Simulation summary

| formula | symmetry | case | functional | remark | result |
|---|---|---|---|---|---|
| Mo4 Nb4 W3 | - | film with its surfaces parallel to the (110) planes, about 9 Å thick (on the ordered crystal's own axes), with Ta for the outermost W | HSE06 | - | N(E) within ~0.2 eV of EF 0.609 states/eV per atom |
| S4 Sn1 Te1 | C2/m | ultrathin sheet, 1 layer | SG4 | - | IP 5.78 eV |
| H2 I3 | Fdd2 | S on the I site (S_{I}) (site 1 of 2), 1 in 18 | rVV10 | doubtful | N(E) within ~0.4 eV of EF 0.441 states/eV per atom |
| In3 N7 Sc4 | R3 | C on the N site (C_{N}) (site 2 of 3), 1 in 14 | PBEsol | - | ΔE_sub 3.74 eV |
| Ba1 O2 Zn1 | Cmcm | neutral missing O atom (v_{O}) (site 2 of 2), 32-atom cell, from the pure elements | PBEsol | - | E_form 4.49 eV |
| Mn1 O4 Ti1 | I-4m2 | (100) facet, 3.7 Å film | vdW-DF-C09 | - | magnetic moment 0.50 μB/atom |
| Au1 Bi1 | - | film with its surfaces parallel to the (10-10) planes, about 12 Å thick, with Sn for the outermost Bi | PBEsol | - | theoretical energy gap 0.00 eV |
| TiPdGe | F-43m | neutral Ge-on-Ti antisite, 24-atom cell, from the pure elements | r2SCAN | - | E_form 2.51 eV |
| La2 Ni3 Ru1 Si4 | P-4m2 | - | MACE-MPA-0 (machine-learned potential) | - | bulk modulus K 104 GPa |
| Hf4NiGe | I422 | (100) surface, 12.9 Å film | HSE06 | doubtful: it includes the strain energy of another functional's geometry | surface energy 2.21 J/m2 |
| Co4 Ir8 Mo1 Ta3 | Cm | - | r2SCAN+rVV10 | doubtful: it includes the strain energy of another functional's geometry | heat of formation -0.42 eV/atom |
| O12 W4 Zr1 | I4/mmm | Nb on the W site (Nb_{W}), 1 in 8 | r2SCAN | - | N(E) within ~0.4 eV of EF 0.255 states/eV per atom |
| Al2 Cu3 Sc1 Se8 Si1 | P-4 | - | PET-OMat-S (machine-learned potential) | - | bulk modulus K 50 GPa |
| SnSiGe2 | R3m | Bi substituting for Sn (site 2 of 2), 1 in 8 | LAK | - | N(E) within ~0.4 eV of EF 0.165 states/eV per atom |
| Al1 Cu1 Mg14 | P-6m2 | - | r2SCAN+D3(BJ) | - | N(E) within ~0.4 eV of EF 0.321 states/eV per atom |
| Au4 Pt1 | I4/m | neutral missing Au atom (v_{Au}), 30-atom cell | r2SCAN+rVV10 | - | N(E) within ~0.4 eV of EF 0.345 states/eV per atom |